First-principles data

rev-vdW-DF2 predicts that La2PbI2 (space group R-3m) (+1% biaxial strain in the (001) plane, other dimensions held) has a hole mass (harmonic mean over directions) of 0.623 m_e, a median energy of the optical transitions of 1.241 eV, an energy relative to the unstrained cell of 1.490 meV/atom and a mean in-plane stress, positive in tension of 0.609 GPa.
r2SCAN+rVV10 predicts that C22H14N2 (space group P21/c) (at 4 GPa) has a hole mass (harmonic mean over directions) of 1.634 m_e.